second transition state in the aqueous oxidation of the Si-C bond of Si(OH)F2-CH2SiH3 (a cluster model of SiC or SiCO) by H2O2, 3 further explicit waters, etchant at 1 mol/L, multistep oxidation; at this point: C-O forms, Si-C breaks, O-O breaks and H transfer by ωB97M-V/SMD//B3LYP-D4 (remark: probably too high, as this functional overestimates saddles with a long O-O bond) → Si(central)–C(leaving) Wiberg index 0.52, central Si atomic charge (IAO) 1.95 e, IAO atomic charge on the departing C atom -0.99 e
the intermediate in the aqueous cleavage of the Si-C bond of Si(OH)3-CH3 (a cluster model of a low-k organosilicate) by HF, 6 further explicit waters, etchant at 1 mol/L, associative path; at this point: adduct by ωB97M-V/SMD//B3LYP-D4 → Si(central)–C(leaving) Wiberg index 0.79, central Si atomic charge (IAO) 1.83 e, IAO atomic charge on the departing C atom -0.93 e, Wiberg index of the Si–F bond just formed 0.51